First-principles data

| formula | symmetry | system | functional | remark | top zone-centre optical mode [cm⁻¹] |
|---|---|---|---|---|---|
| HfTiS4 | P-3m1 | -1.2% uniaxial strain along [0001] | PET-MAD-S 1.6+D3(BJ) (machine-learned potential) | without LO-TO splitting | 375 |
| ordered In₀.₄Ga₀.₂Al₀.₄P | Imm2, #44 | - | PET-OMat-S (machine-learned potential) | without LO-TO splitting | 427 |
| WMoO6 | Pm | - | rVV10 | without LO-TO splitting | 1001 |
| AgBiPI | R3m, #160 | - | r²SCAN | without LO-TO splitting | 256 |
| hydrophilite (CaCl₂) | - | - | GGA-PBEsol | without LO-TO splitting | 246 |
| K2HgTiTe4 | I-42m | - | MACE-MPA-0+D3(BJ) (machine-learned potential) | without LO-TO splitting | 248 |
| ordered Sn₀.₂₅Ge₀.₂₅Si₀.₅O₂ | Cmmm, #65 | - | rigid-ion Morse (force field) | without LO-TO splitting | 974 |
| silver gold iodide AgAuI₂ | P3m1, #156 | - | GGA-PBEsol | without LO-TO splitting | 126 |
| ordered Ta₀.₅Nb₀.₅N | P-6m2, #187 | +2% biaxial strain parallel to (11-20) | GGA-PBE | without LO-TO splitting | 604 |
| HfTi2O6 | C222 | - | GGA-PBE | without LO-TO splitting | 955 |
| ordered Al₀.₂₅In₀.₇₅As | P-43m, #215 | using the AlIn₃P₄ cell parameters | PET-OMat-S (machine-learned potential) | without LO-TO splitting | 368 |
| B2 RuTa | - | - | r²SCAN | without LO-TO splitting | 140 |